Calculated properties

With ωB97M-V/C-PCM//B3LYP-D4, we obtain for Si–O bond cleavage in SiF3-OSi(OH)3 (a cluster model of SiO2) by OH⁻ in aqueous solution (extra explicit waters: 6, etchant: 1 M, mechanism: associative) (remark: this method missed its lab check; the change with temperature is unreliable) a log10 of the pseudo-first-order Eyring rate constant per bond in s⁻¹ at 80 °C and 1 mol/L etchant of 3.2.
Calculations on the etch step (*N)2(*NH)SiF + HF(g) + HF(g) → (*N)(*NH)SiF2 + *NH + HF(g) (HF breaking the Si-N back bond (to *N), with a second HF as the proton's relay) on β-Si3N4(0001) with 6.0 F and 6.0 NH per nm² (1.50 nm² cell) with HSE06-D3(BJ)//r²SCAN+rVV10 (remark: r2SCAN+rVV10 missed its lab check on barriers; the saddle may be that of another motion) yield a forward barrier from the adsorbed state of 1.00 eV, a ΔE_TS vs. isolated reactants of 0.38 eV and a largest forward energy span between any two states of the reaction profile, including desorption of 1.00 eV.
Calculations on Hf on Pb's site in galena (PbS) in Fm-3m with r²SCAN+rVV10 with HSE06 band edges + a hydrogenic model with r²SCAN's band mass (remark: spin-orbit coupling matters here, and is left out; less sure for a partly filled d or f shell; this method missed its lab check) yield a (2+/+) defect level above the top of the valence band of 0.80 eV, a (2+/+) defect level below the bottom of the conduction band of 0.00 eV, a (+/0) defect level above the top of the valence band of 0.80 eV and a (+/0) defect level below the bottom of the conduction band of 0.00 eV.
Calculations on Si–N scission by HF2⁻(aq) at SiF2-NH in cyclo-SiF2NH(SiH2NH)3 (Si3N4 cluster model) (extra explicit waters: 3, etchant: 1 M, mechanism: associative) with ωB97M-V/SMD//B3LYP-D4 (remark: this method missed its lab check; ωB97M-V's Si-N barriers are far below those from measured etch rates) yield a Gibbs free energy of activation ΔG‡ at 25 °C for the greatest climb from the reactants or any previously reached minimum of 28.4 kJ/mol, a log10 of the pseudo-first-order Eyring rate constant per bond in s⁻¹ at 25 °C and 1 mol/L etchant of 7.8 and a log_10 of the per-bond second-order Eyring rate constant (M⁻¹ s⁻¹) at 25 °C in the dilute limit of 7.8.
Calculations on m-phase HfO2 (P21/c) containing barium at 6.25% and tantalum at 12.5% of all cations (fully relaxed Hf26Ta4Ba2O64 supercell, one special quasi-random structure) with r²SCAN+rVV10 yield a CN_eff(Ta) of 6.0, a mean bond length at Ta sites of 2.011 Å, a CN_eff(Hf) of 6.3, a mean bond length at Hf sites of 2.116 Å, a CN_eff(Ba) of 7.1 and a mean bond length at Ba sites of 2.519 Å.
Calculations on a parallel bilayer of GaSe-type AlSe midway between AbbA BccB and AbbA CaaC stacking (atomic planes listed from the bottom, A/B/C for anions and a/b/c for cations) with optB86b-vdW (remark: not checked against measurements; sensitive to the choice of valence shells) yield a stacking energy relative to AbbA BccB of 13.25 meV per unit cell and a d_int (distance between the layers' facing atomic planes) of 3.379 Å.
With DLPNO-CCSD(T)/CBS//B3LYP-D4 plus ωB97M-V/SMD solvation, we obtain for SiH2F-SiH3 + HF + H3O⁺ (aqueous Si–Si cleavage, Si cluster model) (associative route in 1 M pre-associated etchant with 3 extra explicit solvent waters) (remark: this method missed its lab check; in ωB97M-V/SMD it lies below a neighboring minimum, so is no barrier from that side) a Gibbs free energy difference ΔG at 25 °C of transition state 1 (Si-F formation accompanied by H transfer) with respect to the sum of the isolated reactants of 53.3 kJ/mol.
With TASK, we obtain for V_O near the interface of HfO2/SiO2 on Si0.75Ge0.25(001) pseudomorphically strained to Si (1.3 Å inside the amorphous SiO2 layer, measured from interface 1 with the upper (001) face of Si0.75Ge0.25) (remark: one site in one model; shallow levels aren't counted) a sole stable charge state within the Si0.75Ge0.25 band gap of 0.00 e.
With HISS, we obtain for F on N's site near the interface of SiO2 on the polar faces of GaN (3.2 Å into the GaN from interface 1, the Ga face, (0001), of GaN against SiO2) (remark: one site in one model; the same calculation in HSE06 missed its lab check) a Fermi level position above the GaN VBM where the stable charge state changes between +2 and 0 of 2.97 eV.
With LC-ωPBE-D3(BJ)/SMD//B3LYP-D4, we obtain for H3PO4 attack on a GaCl2(H2O)-NHGa(OH)2(H2O) cluster representing GaN with Ga–N bond rupture in aqueous medium (explicit solvation by 3 further H2O, 1 mol dm⁻³ etchant, mechanism in which the metal first coordinates the new ligand) (remark: this method missed its lab check; the metal has fewer neighbors than in many solids, so may react far more easily than its film; the metal may hold too few waters; ωB97M-V's barriers on metals are below measured ones; forms with a further bridge, which can be much lower, were left out) a Gibbs free energy of activation ΔG‡ at 25 °C for the greatest climb from the reactants or any previously reached minimum of 65.4 kJ/mol and a log10 of the pseudo-first-order Eyring rate constant per bond in s⁻¹ at 25 °C and 1 mol/L etchant of 1.3.
With HSE, we obtain for a C–Ti defect pair (C_O–Ti_Ga) in β-gallium oxide in C2/m, #12 (charge 0, spin 1/2, on the Ga site with 6 O at a mean 2.00 Å and the O site with 3 Ga at a mean 1.87 Å, about Cs symmetry, nucleus: O with 3 Ga at 1.84 to 1.95 Å, 2.68 Å from the atom with the most spin) (remark: this charge is never the stable one) a ¹⁷O isotropic hyperfine coupling constant of -26.8 MHz, an anisotropic part b of the ¹⁷O hyperfine interaction (A∥ = a_iso + 2b) of -7.47 MHz, a ¹⁷O nuclear quadrupole coupling e²Qq/h of 6.07 MHz, a η_Q of 0.07, a Voronoi atomic spin population ρ of 0.048 electrons and a s-projected spin magnetization within the atom's PAW sphere of 0.003 electrons.
Calculations on zinc-blende SiC (3C, F-43m) with 3.12% S substitution on the Si sublattice (1.5×10²¹ dopants/cm³) (periodic array of neutral dopants, at the undoped r2SCAN lattice, a competing form, site symmetry -43m) with r²SCAN (remark: not checked against measurements) yield an energy above the ground-state defect configuration with 3m site symmetry of 0.34 eV, a ⟨d_NN⟩ around S of 1.825 Å and a distance of S from the ideal lattice position of 0.00 Å.
Calculations on an O atom (bonded to 1 In and 2 Ga; 3.83 Å from the defect) at an O vacancy (charge 0; the missing O was bonded to 1 Ga and 3 Zn; nearest metals Zn at 1.5 Å, Ga at 2.2 Å, Zn at 2.4 Å, Zn at 2.6 Å and Ga at 3.1 Å) in amorphous oxide with a metal composition of In:Ga:Zn = 1:3:6 with r²SCAN (remark: such values missed their lab check; a learned potential made the glass; it may ionize in a larger cell) yield a C_Q(¹⁷O) of 4.81 MHz and an asymmetry parameter η of the electric field gradient tensor of 0.38.
Calculations on a Ti–H defect pair (Ti_Al–H_i) in 2H-aluminum nitride (spin magnetic moments of 0 and 1 μB in charge states 0 and -1, respectively) with HSE (remark: such barriers missed their lab check, and real ones can be far lower) yield an E_b,n (classical, CC diagram, q = 0 before capture) of 0.16 eV and a Marcus barrier height for electron trapping at the defect with charge 0 of 0.15 eV.
With HSE06 on r²SCAN geometries, we obtain for an O atom (bonded to 2 In and 1 Ga at 1.86 to 2.06 Å) in amorphous ternary oxide containing indium and gallium in a mole ratio of 2 to 1 (defect-free, melt-quenched sample 3) (remark: such values missed their lab check; a learned potential made the glass) a C_Q(¹⁷O) of 5.13 MHz.
With harmonic transition-state theory on r²SCAN+rVV10//rev-vdW-DF2, we obtain for the reaction Ru(CH2CHCH2)2(cod)* → Ru(CH2CHCH2)(CH2CHCH)(cod)* + H* on Ru(0001) precovered with 7.5 NH per nm² (1.59 nm² cell, cod: 1,5-cyclooctadiene) (remark: the same calculation in rev-vdW-DF2 missed its lab check on clean surfaces' barriers; the layer has a lower arrangement that the search missed; any barrier to entering the layer is left out; may be too fast, as any rise to the separated fragments isn't counted) a decadic logarithm of the reactive sticking coefficient at 300 °C in the absence of blocking by the layer of 0.0.
Calculations on K at the Si position in molybdenum disilicide (MoSi2) in I4/mmm, #139 with PBEsol on r²SCAN geometries (remark: not checked against measurements; may not be converged with the cell's size) yield a dissolution energy of K with elemental bulk K and Si as reference states of 6.56 eV.
Calculations on the gas-phase reaction SiCl(CH3)2(N(CH3)2) + HCl → SiCl2(CH3)(N(CH3)2) + CH4 with transition-state theory with Eckart tunneling on CCSD(T)//ωB97X-D3(BJ) (remark: the same calculation in ωB97M-V missed its lab check on rates) yield a log10(k_∞/cm³ molecule⁻¹ s⁻¹) at 100 °C of -37.0, a log10(k_∞/cm³ molecule⁻¹ s⁻¹) at 200 °C of -32.1, a log10(k_∞/cm³ molecule⁻¹ s⁻¹) at 300 °C of -28.8 and a log10(k_∞/cm³ molecule⁻¹ s⁻¹) at 400 °C of -26.5.
With r²SCAN+rVV10, we obtain for the etch step (*O)SiF3 + HF(g) → *OH + SiF4(g) (HF breaking the last Si-O back bond; once the site has reacted with 2 HF) on α-cristobalite SiO2(101) with 4.9 × 10¹⁴ NH2 cm⁻² (cell area 1.63 nm²) (remark: not checked against measurements; the surface is metastable, as it has a lower form) an adsorption energy of the pre-reaction complex (negative if exothermic) of -0.81 eV, an overall reaction energy (isolated reactants to isolated products) of 0.16 eV, a ΔE on going from isolated reactants to isolated products at the preferred site among those tested of -0.06 eV and a reaction energy ΔE_r (free reactants to adsorbed products, desorption excluded) of -0.34 eV.
With binary-encounter-Bethe (BEB) theory on G0W0 levels//ωB97X-D3(BJ), we obtain for gaseous Pd(CO)2 (name: dicarbonylpalladium) (remark: not checked against measurements) a total ionization cross section at an incident electron energy of 70 eV of 12.7 Å², a total ionization cross section at an incident electron energy of 100 eV of 12.7 Å², a total ionization cross section at an incident electron energy of 200 eV of 10.8 Å², a total ionization cross section at an incident electron energy of 500 eV of 6.68 Å² and a total ionization cross section at an incident electron energy of 1000 eV of 4.15 Å².
Calculations on gaseous WI6 (name: tungsten hexaiodide) with CCSD(T)//ωB97X-D3(BJ) (remark: not checked against measurements; this method's vertical and adiabatic electronic energies are in an impossible order, so at least one is poor; probably a little low, as the bonds to iodine come out too short) yield an anion VDE of 4.02 eV.
Calculations on a Ta–Y defect pair (Ta_Hf–Y_Hf) in ferroelectric orthorhombic hafnium oxide (charge +1, spin 1/2, about C1 symmetry, nucleus: Y with 8 O at 2.18 to 3.04 Å, part of the defect, 2.37 Å from the atom with the most spin) with HSE (remark: the electron may be partly the host's own) yield a Voronoi atomic spin population ρ of -0.002 electrons and a d contribution to the site's PAW-sphere spin magnetisation of -0.003 electrons.
With transition-state theory on RPBE//r²SCAN+rVV10, we obtain for the etch step *AlCl + HCl(g) → *AlCl-Cl + H (on 1 O) (HCl splitting its H-Cl bond) on chlorinated α-Al2O3(0001) surface with 5.1 terminal Cl/nm² and 5.1 bridging OH/nm² (cell area 1.37 nm²) (remark: not checked against measurements; a lower path may exist) a log10 of the elementary-step rate per free surface site in s⁻¹ from the gas at p = 1 Torr and T = 25 °C of -19.0, a log10 of the elementary-step rate per free surface site in s⁻¹ from the gas at p = 1 Torr and T = 250 °C of -10.0 and a log10 of the elementary-step rate per free surface site in s⁻¹ from the gas at p = 1 Torr and T = 600 °C of -5.1.
Calculations on the protonolysis reaction MoO(OH)2Cl2(g) + H2O(g) → MoO(OH)3Cl(g) + HCl(g) with PBE0-D3(BJ)//ωB97X-D3(BJ) (remark: the same calculation in ωB97M-V missed its lab check on transition metals' reaction enthalpies) yield an enthalpy change of the reaction at 298 K of 22.2 kJ/mol.
Calculations on the reaction P-O + H2S → P-SH + H-O of one molecule with one P-O bond in borophosphosilicate glass with three B and two P to 14 Si (modelled as Si28B6P4O75) (at one 1.56 Å bond picked as typical, with the attacked P bonded to 4 O, and the leaving O to 1 P and 1 Si at an angle of 134° to the bond, in the product) with r²SCAN+rVV10 (remark: the glass is a bond-switching model) yield a q_Bader(attacked P) of 3.31 e, a net Bader charge on the departing O of -1.48 e, a Bader charge on the S atom of the molecule of -0.41 e and a QTAIM charge of the transferred H atom of 0.66 e.
With GGA-PBEsol, we obtain for a single Co adatom on Cu(111) with 0.25 ML Ga substituted into the top layer (remark: the same calculation in r2SCAN+rVV10 missed its lab check on metal adatoms; the added element's arrangement is assumed) an E_b of the adatom relative to the free atom (negative = bound) of -3.293 eV.
Calculations on a Li–O defect pair (Li_Ga–O_N) in wurtzite gallium nitride (spin magnetic moments of 2 and 1 μB in charge states +1 and 0, respectively) with HSE06 + one-dimensional multiphonon theory (remark: the carrier changes its orbital on the way; from an extrapolated curve; such values missed their lab check badly, and real capture can be far faster) yield a σ_p(T = 300 K) for direct multiphonon capture of a hole at a defect of charge 0 of 1.2e-16 cm², a σ_p(T = 150 K) for direct multiphonon capture of a hole at a defect of charge 0 of 7.3e-17 cm², a σ_p(T = 450 K) for direct multiphonon capture of a hole at a defect of charge 0 of 1.7e-16 cm², a nonradiative hole capture coefficient at 300 K, direct multiphonon emission, for a centre initially in charge state 0 of 1.2e-09 cm³/s and an activation energy of the hole capture cross section near 300 K for charge state 0 of 0.02 eV.
Calculations on N/H anion-site codoped P21/c monoclinic HfO2 at 3.12% and 3.12% of anion sites respectively (unstrained Hf32O60N2H2 supercell) with r²SCAN (remark: not checked against measurements) yield an energy referenced to the polar Pca21 structure of -78.3 meV per formula unit.
Calculations on a t-Hf0.5Zr0.5O2 (112) slab in vacuum (P42/nmc, 8 cation layers) (bare slab biaxially strained by +3%, Hf and Zr on alternating cation planes, indices based on a 3.6 × 3.6 × 5.2 Å unit cell) with r²SCAN+rVV10 (remark: this method missed its lab check; it may have no barrier to the lower form; only metastable) yield an interlayer relaxation between cation layers 1 and 2 relative to the bulk (numbered from the surface, averaged over both faces) of -10.0 %, an interlayer relaxation between cation layers 3 and 4 relative to the bulk (numbered from the surface, averaged over both faces) of -2.3 % and an interlayer relaxation between cation layers 4 and 5 relative to the bulk (numbered from the surface, averaged over both faces) of 1.5 %.
Calculations on CH2 adsorbed on Si-terminated IrSi(011) (axes b < a < c) precovered with 8.9 CH3 per nm² (1.57 nm² cell) with optB88-vdW//rev-vdW-DF2 (remark: the same calculation in rev-vdW-DF2 missed its lab check on clean surfaces; the layer has a lower arrangement that the search missed) yield a formation energy w.r.t. CH4(g) + H2(g) of 1.13 eV and an adsorption energy penalty vs. the clean surface (positive = weaker binding) of 0.31 eV.
With HSE06 on r²SCAN geometries, we obtain for an O atom (bonded to 2 Ga at 1.78 Å) in amorphous ternary oxide containing indium and gallium in a mole ratio of 1 to 5 (defect-free, melt-quenched sample 6) (remark: such values missed their lab check; a learned potential made the glass) a C_Q(¹⁷O) of -6.00 MHz.
With r²SCAN+rVV10, we obtain for Ge,Ti co-doped antipolar orthorhombic Pbca ZrO2 with 3.12% Ge and 3.12% Ti on the cation sites (fully relaxed Zr30GeTiO64 supercell, one special quasi-random structure) a CN_eff(O) of 3.4 and a mean bond length at O sites of 2.132 Å.